{"compound": "SrMgMn(PO₄)₂", "space_group": "#2", "method": "r²SCAN+U", "elastic constant (C24) [GPa]": -1.3, "elastic constant (C25) [GPa]": 4.9, "elastic constant (C26) [GPa]": 5.4, "elastic constant (C34) [GPa]": 4.0, "elastic constant (C35) [GPa]": 16.7, "elastic constant (C36) [GPa]": 2.7}
{"compound": "CsLiMgS₂", "space_group": "#12", "method": "r²SCAN+rVV10", "distance to the next valence band [eV]": 0.00}
{"compound": "Cs2Ac2PuO6", "space_group": "C2/m", "method": "r²SCAN+U", "field gradient Vzz (Cs) [×10²¹ V/m²]": -15.3, "field gradient's asymmetry (Cs)": 0.04, "quadrupole coupling size (Cs) [MHz]": 1.27, "highest NQR line (Cs) [MHz]": 0.272, "field gradient Vzz (Ac) [×10²¹ V/m²]": 56.7, "field gradient's asymmetry (Ac)": 0.20}
{"compound": "CaNbRh₂", "space_group": "#123", "method": "r2SCAN", "interband ε2 (3 eV)": 16, "interband ε2 (5 eV)": 9.6}
{"compound": "GdCu₂ScO₂Se₂", "space_group": "#99", "method": "r2SCAN", "electrons per atom (filled shells, Gd 5d)": 1.4, "band centre from the valence band top (filled shells, Gd 5d) [eV]": -4.63, "electrons per atom (filled shells, Gd 4f)": 7.1, "band centre from the valence band top (filled shells, Gd 4f) [eV]": -4.77, "electrons per atom (filled shells, Cu 3d)": 9.8, "band centre from the valence band top (filled shells, Cu 3d) [eV]": -2.17}
{"compound": "Ca₃CrN₃", "space_group": "#63", "method": "HSE06", "calculated band gap [eV]": 1.64}
{"compound": "ScRh₂B₂", "space_group": "#139", "method": "r2SCAN", "colour CIELAB (L*)": 80, "colour CIELAB (a*)": -2, "colour CIELAB (b*)": 6, "colour CIELAB (C*)": 6}
{"compound": "MgCu₉Sb₂", "space_group": "#166", "method": "r2SCAN", "plasma frequency [eV]": 4.04, "rms Fermi velocity [×10⁵ m/s]": 6.23, "resistivity times mean free path [×10⁻¹⁶ Ω m²]": 19.8, "lowest plasma frequency [eV]": 3.69, "highest plasma frequency [eV]": 4.66, "resistivity times mean free path along best axis [×10⁻¹⁶ Ω m²]": 15.4}
{"compound": "U₂Mo₃Si₄", "space_group": "#14", "method": "r2SCAN", "elastic constant (C44) [GPa]": 90.8, "elastic constant (C55) [GPa]": 96.9, "elastic constant (C66) [GPa]": 117, "elastic constant (C15) [GPa]": -17.1, "elastic constant (C25) [GPa]": -3.4, "elastic constant (C35) [GPa]": 13.7}
{"compound": "Zr4InGe7", "space_group": "I-4m2", "method": "r2SCAN", "states at the Fermi level [per eV per atom]": 0.23}
{"compound": "CaGa4", "space_group": "C2/m", "method": "r2SCAN", "wavelength (dip in reflectance) [nm]": 630, "reflectance (dip in reflectance) [%]": 57}
{"compound": "CaRh2Ge2", "space_group": "I4/mmm", "method": "r2SCAN", "resistivity times mean free path along worst axis [×10⁻¹⁶ Ω m²]": 21.5}
{"compound": "CaAg₂Ga₆", "space_group": "#71", "method": "r2SCAN", "wavelength (dip in reflectance) [nm]": 470, "reflectance (dip in reflectance) [%]": 58}
{"compound": "Ca₂Ir₂ZnGe₃", "space_group": "#8", "method": "r2SCAN", "remark": "metallic, and in good metals electrons carry most of the heat", "bulk over shear modulus": 1.80, "longitudinal sound speed [km/s]": 3.83, "transverse sound speed [km/s]": 2.16, "mean sound speed [km/s]": 2.40, "Debye temperature [K]": 269, "minimum lattice thermal conductivity [W/(m K)]": 0.64}
{"compound": "NaTlCl₃", "space_group": "#146", "method": "r²SCAN+rVV10", "nearest neighbours (Tl–Cl) [Å]": 2.60, "nearest neighbours (Na–Cl) [Å]": 2.72}
{"compound": "CoNi₂", "space_group": "#15", "method": "r2SCAN", "elastic constant (C46) [GPa]": -46.1}